{"formula": "Cu2Br3F", "sg": "C2/m, No. 12", "xc": "r²SCAN+U+rVV10", "computed Eg^dir [eV]": 0.79}
{"formula": "In4Br7", "sg": "C2/c, No. 15", "xc": "HSE06 hybrid DFT", "computed Eg^dir [eV]": 2.87, "computed band gap with SOC [eV]": 2.81}
{"formula": "Rb2Sc2TiS6", "sg": "C2/m, No. 12", "xc": "HSE06 hybrid DFT", "computed Eg^dir [eV]": 2.26, "computed band gap with SOC [eV]": 1.93}
{"formula": "LiCaNb2O6F", "sg": "I-4m2", "xc": "HSE06 hybrid DFT", "computed Eg^dir [eV]": 4.15, "computed band gap with SOC [eV]": 3.41}